Computed values

* SiO2 on Si3N4, added Si atom (bonded to 3 N at 1.76 to 1.79 Å and 1 Si at 2.40 Å; 6.6 Å into the amorphous Si3N4 from the interface) at interstitial Si (charge 0; 6.6 Å into the amorphous Si3N4 from the interface) in a stack: HSE06 hybrid DFT (remark: one small model of the interface; includes a wider rearrangement of the stack; a bond of the stack has broken) q_IAO(Si) in the ground state 1.00 e
* rock-salt magnesium oxide, Al_Mg–Li_Mg center, in its lowest form at each charge: HSE06 hybrid DFT (remark: not checked against measurements) lowest principal value of the force dipole tensor at defect charge q = 0 (positive when it dilates the crystal) -5.8 eV, middle principal value of the elastic dipole tensor P_ij at q = 0 (positive = expands the crystal) -4.7 eV, maximum eigenvalue of the elastic dipole tensor P_ij for q = 0 (positive = expansive) -4.6 eV
* gallium zinc oxide (amorphous, 1 Ga per 1 Zn), hydroxyl's H at interstitial H (charge -1; with two electrons trapped on metals): HSE06 on r2SCAN geometries (remark: such values missed their lab check, which had only other elements; a learned potential made the glass; some sites may ionize in a larger cell; most sites include a lasting rearrangement of the glass) mean abs(C_Q) for ²H over 33 sites 0.234 MHz, min. absolute ²H QCC (C_Q, 33 sites) 0.107 MHz, maximum magnitude of the ²H quadrupolar coupling constant C_Q over 33 sites 0.315 MHz, ²H NQCC (C_Q) magnitude scatter (1σ, N = 33 sites) 0.052 MHz, magnitude of the ²H NQCC C_Q, 12-site average for O–H groups bound through O to 1 Ga and 1 Zn 0.241 MHz, magnitude of the ²H NQCC C_Q, 8-site average for O–H groups bound through O to 1 Ga and 2 Zn 0.213 MHz
* the gas-phase abstraction Ru(cymene)(tmm) + F → Ru(cyclo[C(CH(CH3)2)CHCHC(CH2)CHCH])(tmm) + HF, cymene: p-cymene, tmm: trimethylenemethane: PW6B95-D3(BJ)//ωB97X-D3(BJ) (remark: the same calculation in ωB97M-V missed its lab check on transition metals' reaction enthalpies) ΔH_r(T = 298 K) -185.7 kJ/mol
* am-Ga2O3, Ga atom (bonded to 4 O; 3.51 Å from the defect) at an O vacancy (charge +2; the missing O was bonded to 4 Ga; nearest metals Ga at 2.0 Å, Ga at 2.1 Å, Ga at 2.5 Å, Ga at 2.7 Å and Ga at 3.1 Å): r2SCAN meta-GGA (remark: not checked against measurements; a learned potential made the glass; without the cell's charged background, about 0.2 eV higher per unit of positive charge; with the core hole its sign may differ) initial-state Ga 1s binding energy relative to the average for gallium in the defect-free film 0.17 eV, initial-state Ga 1s core-level shift (CLS) from the same atom's binding energy in the pristine structure 0.24 eV
* h-boron nitride (#194), B_N–V_N center, at the measured lattice, charge 0, spin 1/2, about Cs symmetry, nucleus: N with 3 B at 1.39 to 1.44 Å, 2.51 Å from the atom with the most spin: PBEsol on HSE06 geometries isotropic part of the nitrogen-14 hyperfine tensor 0.03 MHz, ¹⁴N anisotropic hyperfine constant b (A∥ = a + 2b) 2.15 MHz, ¹⁴N nuclear quadrupole coupling constant -1.02 MHz, net spin within the atom's Voronoi cell 0.039 electrons
* Al2SiO5 in non-crystalline form, reaction Al-O + HCl → Al-Cl + H-O of one molecule with one Al-O bond, at one 1.81 Å bond picked as typical, with the attacked Al bonded to 4 O, and the leaving O to 1 Si and 2 Al at angles of 112° and 122° to the bond, in the product: r2SCAN+rVV10 (remark: a learned potential made the glass; other bonds change too) QTAIM charge of the attacked Al center 2.50 e, net Bader charge on the departing O -1.54 e, Bader charge on the Cl atom of the molecule -0.81 e, Bader charge q(H) of the transferred atom 0.66 e
* α-Al2O3 (R-3c), Ca on Al's site next to Cl on O's site, charge 0: r2SCAN meta-GGA (remark: such values missed their lab check) O 1s E_B(defective) − E_B(pristine) in the initial-state picture for an atom 4.0 Å from the defect centre 0.13 eV, O 1s E_B(defective) − E_B(pristine) in the initial-state picture for an atom 4.3 Å from the defect centre -0.34 eV, O 1s E_B(defective) − E_B(pristine) in the initial-state picture for an atom 4.8 Å from the defect centre 0.31 eV, O 1s E_B(defective) − E_B(pristine) in the initial-state picture for an atom 5.1 Å from the defect centre -0.42 eV
* GaN (P63mc), Y on Ga's site at the threading screw (c-type) dislocation, Burgers vector [0001], line along [0001], lowest core structure found, one defect per 10.4 Å of line: HSE06 on r2SCAN geometries (remark: the same calculation in r2SCAN missed its lab check in Si) binding energy to the dislocation in charge state 0 (positive = attractive) 1.54 eV
* interstitial Si near the interface of SiO2 on Si(001) (model 3), 5.4 Å into the Si from interface 1, bonded to 4 Si at charge +2, bonded to 4 Si at charge -1: HSE06 hybrid DFT (remark: one site in one model; its depth differs with its charge) total spin magnetisation in charge state +2 0.00 Bohr magnetons, shortest bond distance from the Si atom, to a neighboring Si, charge state +2 2.456 Å, intrinsic atomic orbital (IAO) partial charge of Si in charge state +2 0.29 e
* HfO2-on-silicon system with (001) substrate orientation, added Cl atom (bonded to 1 Si at 2.14 Å and 1 Hf at 2.73 Å with an angle of 113°; 1.0 Å into the amorphous HfO2 from the interface) at a Si dangling bond (backed by three Si) with added Cl (charge 0; at the interface) in a stack: PBEsol ΔSCF on HSE06 geometries (remark: atoms' shifts narrowly missed their lab check; one small model of the interface) Cl 2p3/2 peak position in binding energy (zero at the Si VBM, one-point experimental calibration) 199.46 eV
* I on IrSi(011) (b < a < c), Si-terminated and precovered with 5.1 F adatoms/nm², 1.57 nm² cell: rev-vdW-DF2 (remark: this method missed its lab check on clean surfaces) energy of adsorption (negative = exothermic) -2.48 eV, coverage-induced change in adsorption energy from the clean surface (positive if weaker) 0.08 eV
* cleavage of the Si-H bond of SiH(GeH3)2-H (a cluster model of SiGe) by OH⁻ with N(CH3)4⁺ in aqueous solution, 3 further explicit waters, etchant at 1 mol/L, its parts already together, associative path: ωB97M-V/SMD//B3LYP-D4 (remark: this method missed its lab check; no saddle was found, so a constrained structure stands in for it) G_rel(TS2) at 25 °C (Si–H bond rupture, isolated reactants = 0) 61.4 kJ/mol
* perovskite CaTiO3 with 1 La and 1 K for Ca per 8 formula units, lowest arrangement found, stress-free, space group R3, pseudocubic axes a ≤ b ≤ c: r2SCAN+rVV10 (remark: not checked against measurements) a 3.843 Å, b-axis lattice constant 3.843 Å, unit cell parameter c 3.843 Å, formula-unit volume 56.76 Å³
* surface decomposition of Ir(C2H4)* to Ir* + C2H4* over Ir(100): rev-vdW-DF2 (remark: an earlier saddle may be higher) length of the breaking Ir-C bond in the transition state 3.28 Å, transition-state imaginary-mode wavenumber with immobile slab atoms, sign dropped 107 cm⁻¹, net Bader charge of the adsorbate at the transition state -0.17 e, zero-point vibrational energy correction to the forward reaction barrier -0.03 eV
* indium gallium oxide (amorphous, 3 In per 1 Ga), O atom (bonded to 4 In; 2.44 Å from the defect) at two interstitial H from a split H2 (charge 0; as one H on metal and a hydroxyl; the metals nearest to either H are In at 1.9 Å, In at 2.4 Å, Ga at 2.4 Å, In at 2.5 Å and In at 2.9 Å): LAK on r2SCAN geometries (remark: such values missed their lab check; a learned potential made the glass) ¹⁷O quadrupole coupling constant (C_Q) 2.33 MHz
* α-cristobalite SiO2(101) with 4.9 Q³ silanols/nm², N atom (in a molecule with no bond to the surface; bonded to 2 C and Si; accepting an H bond from O) of intact adsorbed SiH3(NEt2), coverage 0.61 per nm²: PBEsol ΔSCF on r2SCAN+rVV10 geometries (remark: its lab check passed, but had no case like this) N 1s core ionization energy (relative to the vacuum level of the surface with no adsorbate, calibrated using one experimental peak) 404.55 eV
* an O vacancy in amorphous In-Ga-Zn oxide (In:Ga:Zn = 5:1:3), 168-atom sample no. 2: HSE06 + transition-state theory with r2SCAN prefactors (remark: a learned potential made the glass; not checked against measurements; corrected for the glass's own relaxation) log10(D [cm²/s]) (q = +2, T = 100 °C) -19.0
* HCOO adsorbate on Ru(10-15) predosed with 1.2 dmpd per square nanometre, 1.69 nm² cell, dmpd: 2,4-dimethylpentadienyl: rev-vdW-DF2 (remark: this method missed its lab check on clean surfaces) E_f [H2O(g)/CH4(g)/H2(g) reference] 0.11 eV
* amorphous In-Ga-Zn oxide (In:Ga:Zn = 5:1:6), O atom (bonded to 1 In and 2 Zn; 3.37 Å from the defect) at an O vacancy holding two H (charge 0; as two H on metals; the missing O was bonded to 1 In and 2 Zn; nearest metals Zn at 1.9 Å, In at 2.1 Å, Zn at 2.1 Å, Zn at 2.8 Å and Zn at 3.0 Å): r2SCAN meta-GGA (remark: such values missed their lab check; a learned potential made the glass; includes a lasting rearrangement of the glass) ¹⁷O quadrupole coupling constant (C_Q) 4.18 MHz, EFG asymmetry parameter η 0.66
* indium phosphide (InP) (#216), Sb_P at the In core of the 30° Shockley partial dislocation, Burgers vector 1/6⟨112⟩, line along ⟨110⟩, glide plane (111), core structure: glide set, with its core atoms paired along the line, one defect per 16.7 Å of line: HSE06 on r2SCAN geometries (remark: the same calculation in r2SCAN missed its lab check in Si) binding energy to the dislocation in charge state 0 (positive = attractive) 0.33 eV
* w-aluminum nitride, S_N–V_N center, charge +1, spin 1/2, about C1 symmetry, nucleus: Al with 3 N at 1.87 to 1.91 Å, 3.11 Å from the atom with the most spin: DD-PBE0 on HSE06 geometries (remark: the isotropic part lacks core polarization) ²⁷Al isotropic hyperfine coupling constant 188 MHz, ²⁷Al anisotropic hyperfine constant b (A∥ = a + 2b) 12.9 MHz
* diamond cubic silicon, S_Si–Sb_Si center, charge 0, spin 1/2, about C3v symmetry, nucleus: Si with 1 S at 2.31 Å and 3 Si at 2.33 to 2.35 Å, with the most spin, mean of 3 alike: PBEsol on HSE06 geometries (remark: the cell is far too small for this state) net spin within the atom's Voronoi cell 0.069 electrons
* β-Si3N4(10-10) with surface densities of 4.5 nm⁻² for NH2 and 4.5 nm⁻² for NH, band of the Si-N stretch of NH2 bonded to Hf and Si (mixed with the wag of NH2 bonded to Si; 2 modes per cell) at the reacting site after the step N-H* + Hf(NMe2)4 → N-Hf(NMe2)3* + HNMe2, 1.3 nm² cell: DFT (PBEsol) (remark: the product may have lower forms) d_avg of the bonds involved in the stretching mode 1.782 Å
* monoclinic ZrO2 (P21/c), Cr on Zr's site, charge 0, spin 1, about C1 symmetry, nucleus: Cr with 6 O at 1.79 to 2.33 Å, part of the defect and with the most spin: PBEsol on HSE06 geometries (remark: not checked against measurements) C_Q(⁵³Cr) 16.9 MHz
* interstitial Cl in amorphous In-Ga-Zn oxide (In:Ga:Zn = 1:1:2), charge -1, as a chloride ion, with Cl bonded to Zn at 2.42 Å, Ga at 2.54 Å, Zn at 2.61 Å: r2SCAN meta-GGA (remark: a learned potential made the glass) highest harmonic wavenumber of the defect with the host atoms frozen 256 cm⁻¹, AIM charge q(Cl) of that atom -0.69 e
* 4H-silicon carbide, Mg_Si–S_C center, 4H polytype, charge +1, spin 1/2, on the quasi-cubic site of C and the quasi-cubic site of Si, about C1 symmetry, nucleus: Si with 4 C at 1.85 to 1.90 Å, 1.85 Å from the atom with the most spin: HSE06 hybrid DFT (remark: the isotropic part lacks core polarization) ²⁹Si isotropic hyperfine coupling constant 26.0 MHz, anisotropic part b of the silicon-29 hyperfine interaction (where A∥ = a + 2b) -0.34 MHz
* carbon (C) (#227), Cu_C, neutral, 3 unpaired electrons: HSE06 (partly with r2SCAN force constants) + T-matrix (remark: not checked against measurements; leaves out scattering by the defect's spin or reorientation; from a small supercell, whose images affect the defect strongly) lowest phonon resonance frequency (sharp or broad resonance) in the scattering phase shifts 7.1 THz
* the reaction Zr(C2H5)Cl3* → Zr(C2H4)Cl3* + H* on Al-terminated D023-ZrAl3(110): harmonic transition-state theory on rev-vdW-DF2 (remark: this method missed its lab check on barriers; the barrier may be too low, as DFT didn't follow the whole path) log10 k_f(200 °C) in s⁻¹ 6.9, log10 k_f(300 °C) in s⁻¹ 8.0, log10 k_f(400 °C) in s⁻¹ 8.8, log10 of the reverse reaction rate per site in s⁻¹ at unit coverages and 300 °C 7.0
* indium gallium oxide (amorphous, 2 In per 1 Ga), Ga atom (bonded to 4 O; to 5 O without the defect; 2.89 Å from the defect) at interstitial H (charge -1; as a hydroxyl; nearest metals In at 2.8 Å, In at 2.9 Å, Ga at 2.9 Å, In at 3.0 Å and In at 3.1 Å): r2SCAN meta-GGA (remark: such values missed their lab check; a learned potential made the glass; metals trap two of the electrons, and in HSE06 such forms are almost never as stable as charge +1; includes a lasting rearrangement of the glass; the sign means little, as η is near 1) ⁷¹Ga quadrupole coupling C_Q (eQV_zz/h) -10.9 MHz, EFG asymmetry parameter η 0.95
* CH3 adsorbed on Al/Rh-terminated RhAl(110) precovered with 15.8 Rh per nm², 1.01 nm² cell: rev-vdW-DF2 (remark: this method missed its lab check on clean surfaces) energy of adsorption (negative = exothermic) -2.42 eV, coverage-induced change in adsorption energy from the clean surface (positive if weaker) -0.49 eV
* bare Cu(100), N atom (in H8NSi3; bonded to 3 Si, and to Cu of the surface) of reacted trisilylamine (split into H8NSi3 (on Cu) and H (on Cu)), coverage 0.99 per nm²: r2SCAN on r2SCAN+rVV10 geometries (remark: other products may be lower) atoms-in-molecules (AIM) charge on N in the ground state -2.26 e, Bader charge on N in the core-hole state, including the charge of the hole -1.75 e, increase in the adsorbate's Bader electron population with the core hole (an overestimate of the charge transfer) 0.69